Calculated properties

Calculations on Ba2SrCdGe4Si (Cm) with PET-MAD-S 1.6 (machine-learned potential) yield a bulk modulus B of 43 GPa.